PET-OMat-S (machine-learned potential) gives a neutral H interstitial in Hf3PdNiAuAl3 in P3 (27-atom cell, from the pure elements) an E_form of 0.1 eV.
r2SCAN+D3(BJ) predicts that an Ag substitutional on Pb in α-PbO (6.25% Ag-doped) has a cell parameter a of 4.010 Å, a lattice parameter c of 4.973 Å, an avg. dopant–NN distance (4 neighbors) of 2.122 Å and a ΔV_atom/V_atom of -0.248 %.
HSE06 gives SrMg2Ag4 (100) in I4/mmm (3.6 Å thick layer) a calculated band gap of 0.0 eV.
GW (G0W0@PBE) predicts that ordered Ba1.5Sr0.5HfSe4 in Pm has a calculated band gap of 3.2 eV.